Crystal; Case; Theory; Remark; ¹⁷O C_Q [MHz]
a-InGaZnO4; "O atom (bonded to 1 In, 1 Ga and 1 Zn; 3.46 Å from the defect) at interstitial H (charge +1; as a hydroxyl; nearest metals Zn at 2.3 Å, Zn at 2.4 Å, Zn at 2.5 Å, In at 2.5 Å and In at 2.7 Å)"; LAK on r2SCAN geometries; "such values missed their lab check; a learned potential made the glass"; 3.71